Calculated properties

r2SCAN gives Ge5Pt5Ta4 (space group I-4) an electron mass m* in the basal (ab) plane of 0.88 m₀ and an electron effective mass along c of 0.35 m₀.
r2SCAN predicts that Dy2Li3Se6Tm (space group C2/m) has an electron m* (∥ a) of 0.41 m₀, a conduction-band effective mass along b of 0.41 m₀ and an electron effective mass perpendicular to the ab plane of 0.54 m₀.
r²SCAN+rVV10 gives C2H5Cd2N5O8S2 (space group P-1) an electron effective mass m* along a direction tilted 27° from the reciprocal axis a* of 0.60 m₀, an electron m* at 13° relative to [11−1] of 0.64 m₀ and an electron effective mass along a direction 12° from [001] of 0.80 m₀.
r2SCAN predicts that AgF6LiPt (space group P-31c) has an electron mass m* in the basal (ab) plane of 8.4 m₀ and an electron effective mass along c of 2.5 m₀.
r²SCAN+rVV10 gives Cu2PRb4Sb (space group Amm2) an electron m* (∥ a) of 0.31 m₀, an electron effective mass along c of 0.51 m₀ and a conduction-band effective mass along b of 0.60 m₀.
r²SCAN+rVV10 gives Al2Br7K (space group P2_1/c) an electron m* at 8° relative to [101] of 0.41 m₀, a conduction-band effective mass along b of 0.43 m₀ and an electron m* at 13° relative to [10−1] of 0.47 m₀.
r2SCAN gives O5PuTi (space group C2/m) a conduction-band effective mass along b of 8.6 m₀ and an electron effective mass at 11° from c* of 27 m₀.
r²SCAN+rVV10 gives (C2H10N2)Br2 (space group C2/m) an electron effective mass along c of 0.42 m₀, a conduction-band effective mass along b of 0.46 m₀ and an effective electron mass along a* of 2.1 m₀.
r²SCAN+U+rVV10 gives Br8Fe3 (space group C2/m) an electron m* at 16° relative to [101] of 14 m₀ and a conduction-band effective mass along b of 16 m₀.
r²SCAN+rVV10 predicts that C4H22Cl3NdO10 (space group P-1) has an electron effective mass m* along a direction tilted 21° from the reciprocal axis a* of 0.58 m₀, an electron m* at 15° relative to [1−11] of 0.71 m₀ and an electron m* at 10° relative to [111] of 0.77 m₀.
r2SCAN gives BiO12Pu3Rb4 (space group I4/mmm) an electron mass m* in the basal (ab) plane of 0.84 m₀ and an electron effective mass along c of 1.8 m₀.
r²SCAN+rVV10 gives Br8TcZn2 (space group C2/m) an effective mass mn* for electrons 4° away from the a axis of 13 m₀ and a conduction-band effective mass along b of 30 m₀.